Simulation summary

At the r2SCAN+rVV10 level, Cl6 In1 Na1 Ta1 (P-31c) shows an other spins edge below the valence band top of 1.54 eV and an other spins edge above the conduction band bottom of 0.40 eV.

According to r2SCAN+U, Na2 Ni1 O10 Si4 (P-1) has an other spins edge below the valence band top of 0.28 eV and an other spins edge above the conduction band bottom of 0.62 eV.

According to r2SCAN+U, Mn1 O3 V1 (Cmcm) has an other spins edge below the valence band top of 2.35 eV and an other spins edge above the conduction band bottom of 0.64 eV.

At the r2SCAN+U level, F8 Na2 Ni1 Pd1 (Cmmm) shows an other spins edge below the valence band top of 0.01 eV and an other spins edge above the conduction band bottom of 0.03 eV.

At the r²SCAN level, Cs3 O4 Rh2 (Cmcm) shows an other spins edge below the valence band top of 0.10 eV and an other spins edge above the conduction band bottom of 2.12 eV.

According to r2SCAN+U, Na3TiF6 (P21/c) has an other spins edge below the valence band top of 4.68 eV and an other spins edge above the conduction band bottom of 0.66 eV.

According to r²SCAN, F8 K1 Tl2 (C2/m) has an other spins edge below the valence band top of 0.04 eV and an other spins edge above the conduction band bottom of 1.50 eV.

At the r2SCAN+U level, Ag2Mn3V3O12 (C2/c) shows an other spins edge below the valence band top of 0.67 eV and an other spins edge above the conduction band bottom of 1.52 eV.